Pt2Pd8Bi (C2/m), (100) surface, 13.8 Å film by PET-OMAD-S (machine-learned potential) → surface energy per unit area 2.12 J m⁻²
YScIn2N4 (P21/m), (010) face, slab thickness = 6.6 Å by hybrid DFT (HSE06) → surface energy per unit area 2.00 J m⁻²
RuCo2Ni2 (C2/m), (100) face, slab thickness = 3.6 Å by hybrid DFT (HSE06) (remark: doubtful: it includes the strain energy of another functional's geometry) → surface energy per unit area 2.04 J m⁻²
Au5Ag2In3 (C2/c), (001) face, slab thickness = 10.3 Å by HISS (remark: doubtful: it includes the strain energy of another functional's geometry) → surface energy per unit area 0.83 J m⁻²